DFT results

According to LAK on r2SCAN geometries, 3C-SiC (F-43m) with Mn on 3.12% of the C sites (1.5×10²¹ cm⁻³) (periodic array of neutral dopants, at the undoped r2SCAN lattice, site symmetry m, no spin-orbit coupling) (remark: not checked against measurements; another form is close in energy, and other methods may prefer it; the valence band edge is ill-defined) has a calculated Ē(third-lowest majority-spin in-gap impurity band) − E_VBM of 0.990 eV, a calculated bottom of the third-lowest majority-spin impurity band in the gap (above the valence band edge) of 0.93 eV, a calculated top of the third-lowest majority-spin impurity band in the gap (above the valence band edge) of 1.07 eV, a f_occ of the third-lowest majority-spin impurity band in the gap of 100 %, a share on Mn of the third-lowest majority-spin impurity band in the gap of 75 % and a share on Mn's neighbors of the third-lowest majority-spin impurity band in the gap of 4 %.